First-principles data

According to r2SCAN with a full core hole, an O atom (neighbours Zn at 1.97 Å (which has 4 O), Zn at 2.00 Å (4 O), In at 2.12 Å (6 O), Zn at 2.19 Å (5 O)) in a-InZnO (In:Zn = 1:2) (defect-free quenched configuration #3, spectral broadening 1 eV, measured ZnO peak used as the energy calibration standard) (remark: such values missed their lab check; a learned potential made the glass) has an oxygen K-edge XAS onset (0.25 Mb cross-section threshold) of 531.63 eV, an intensity-weighted mean energy of the O K-edge absorption (528–548 eV) of 538.50 eV, a location of the 1st of 4 maxima in the O K-edge absorption cross-section of 533.3 eV, a hν at the 2nd of 4 O K-edge absorption maxima of 536.5 eV, an O K-edge XANES peak position (peak 3 of 4) of 538.9 eV and a position of the 4th of 4 absorption peaks at the O K edge of 543.7 eV.

According to HSE06, a vanadium-for-Al substitution in aluminum nitride (charge +1, spin 1/2, about Cs symmetry, nucleus: N with 1 V at 1.87 Å and 3 Al at 1.92 to 1.96 Å, 1.87 Å from the atom with the most spin) (remark: sensitive to the k-mesh) has a ¹⁴N principal hyperfine coupling constant (smallest in magnitude) of -1.92 MHz, an intermediate-magnitude principal value of the ¹⁴N hyperfine tensor of -4.94 MHz, a largest-magnitude principal value of the ¹⁴N hyperfine tensor of -5.68 MHz and a core contribution to A_iso(¹⁴N) of 1.05 MHz.

At the HSE06 on r2SCAN geometries level, an O atom (bonded to 1 In and 3 Ga; to 3 Ga without the defect; 2.55 Å from the defect) at an O vacancy holding two H (charge +2; as one H on metal and a hydroxyl; the missing O was bonded to 1 In and 2 Ga; nearest metals Ga at 1.8 Å, Ga at 1.9 Å, In at 2.3 Å, Ga at 3.1 Å and Ga at 3.3 Å) in a-InGaO (In:Ga = 1:5) (remark: such values missed their lab check; a learned potential made the glass) shows an oxygen-17 quadrupolar coupling C_Q of 3.68 MHz.

At the DD-PBE0 on HSE06 geometries level, W on Hf's site next to Y on Hf's site in monoclinic HfO2 [P21/c] (charge 0, spin 1/2, about C1 symmetry, nucleus: W with 7 O at 1.92 to 2.22 Å, part of the defect and with the most spin) shows a N↑ − N↓ in the atom's Voronoi cell of 0.750 electrons.

At the HSE06 ΔSCF on r2SCAN+rVV10 geometries level, an O atom (in a molecule with no bond to the surface; bonded to H and O; accepting an H bond from O, donating an H bond to O; one of 2 alike) of intact adsorbed H2O2 on OH- and H-passivated Si(100)-2×1 (one of each per dimer, OH lining one side of the row and H the other) (adsorbed at an areal density of 0.85/nm²) (remark: not checked against measurements; the surface is metastable, as it has a lower form; at best metastable, as a reacted form is lower; less sure, as electrons probably drifted into a level that the hole pulls down; a charge-transfer final state, so the main line may lie higher) shows an O 1s CLS vs. gaseous H2O2 (O site bonded to H and O) of -2.94 eV.

According to r2SCAN with HSE06 band edges, Ru at an interstitial site in antiferroelectric lead zirconate (remark: a lower state may be missing; less sure for a partly filled d or f shell; a charge may not be stable; the host's gap is unsure) has a (2-/4-) thermodynamic transition level above the valence band edge of 3.69 eV and a (2-/4-) thermodynamic transition level below the conduction band edge of 0.17 eV.

At the r2SCAN+rVV10 level, a bilayer of BiTeI (I-Bi-Te from the bottom) on BiTeI (Te-Bi-I from the bottom) sliding from AbC AcB to AbC BaC stacking (atomic planes listed from the bottom, A/B/C for anions and a/b/c for cations) (remark: this method missed its lab check) shows a shear domain-wall width w from the Frenkel-Kontorova (FK) model of 3.33 nm.

At the r2SCAN ΔSCF on r2SCAN+rVV10 geometries level, a Cl atom (bonded to Mo, and to 2 Zn of the surface) of intact adsorbed MoO2Cl2 on fluorinated wurtzite ZnO(10-10), with 11.9 F per nm² (coverage 0.75 per nm²) (remark: its lab check passed, but had no case like this; the surface is metastable, as it has a lower form; partly dissociated, with a bond stretched by over 18%; at best metastable, as a reacted form is lower; a bond of the surface opens) shows a Cl 2p3/2 core-level binding energy (CLBE, from the surface's pre-adsorption vacuum level, aligned to one measured peak) of 205.15 eV.